DFT results

1. rhombohedral Cs2Pb2O3 (space group R-3m, #166): r2SCAN+rVV10 magnetic moment 0.0 μB/atom
2. tetragonal SrTi2Ge2 (space group I4/mmm, #139): r²SCAN magnetic moment 0.0 μB/atom
3. TlBeSiF7 (space group P3m1): r2SCAN0 magnetic moment 0.0 μB/atom
4. Nd(OH)3·H2O (space group P21/m): r2SCAN+rVV10 (remark: 4f moments left out) magnetic moment 0.0 μB/atom